DFT results

Within DFT-HSE06, 9R perovskite barium metasilicate is found to have an effective mass of electrons of 0.41 m₀. Ga₂GeS [I4̄2d] was studied in DFT-PBEsol, where its computed minimum direct band gap equals 0.647 eV. Heusler YAg₂In (110) (film 9.7 angstroms in thickness) was studied in DFT (LDA) (remark: doubtful: it includes the strain energy of another functional's geometry), where its surface formation energy equals 1.34 J m-2. A neutral selenium monovacancy (site 1 of 3) in Pb₆Se₅Te [Pmmm] (pure-element reservoirs, 24-atom supercell) was studied in DFT (LDA) (remark: doubtful: it includes the strain energy of another functional's geometry), where its energy of formation equals 2.63 eV. Within DFT-HSE06, a neutral strontium monovacancy in SrPdRhGe₂ [I4̄m2] (25-atom supercell) is found to have a DOS within ~0.4 eV of EF of 0.461 states/eV per atom. Within DFT-HSE06, a neutral titanium-on-zinc antisite in Ti₄ZnN₂ [Cmcm] (42-atom supercell) is found to have a DOS within ~0.4 eV of EF of 0.349 states/eV per atom. ScPd₂Sn [P6₃/mmc] was studied in PET-MAD-S 1.6 (machine-learned potential), where its G_VRH equals 36.19 GPa, its VRH Young's modulus equals 98.22 GPa, its c11 equals 188.4 GPa, its c12 equals 87.79 GPa, its c13 equals 80.18 GPa and its c33 equals 161.5 GPa. I substituting for Te (site 1 of 2) in La8GeP3Te4 [R-3m] (1 in 8) was studied in DFT-HSE06, where its DOS within ~0.4 eV of EF equals 0.322 states/eV per atom. InMnGaF₆ [P312] was studied in DFT-r2SCAN, where its directional harmonic mean hole mass ⟨1/mh*⟩⁻¹ equals 2.821 m₀ and its maximum atom-resolved spin moment equals 4.437 Bohr magnetons. CaRuNiSi₂ (100) [I4̄m2] (film 5.9 angstroms in thickness) was studied in DFT-HSE06 (remark: doubtful: it includes the strain energy of another functional's geometry), where its surface formation energy equals 1.81 J m-2. Sc₆IrRh₃Sn₂ [I4mm] was studied in SevenNet-0 (machine-learned potential), where its bulk modulus B equals 119 GPa. Within TM, Mo6C2AsP [Amm2] (remark: doubtful: it includes the strain energy of another functional's geometry) is found to have a mixing enthalpy with respect to Cmcm Mo₃CAs and Cmcm Mo₃CP of 8.392 meV per atom.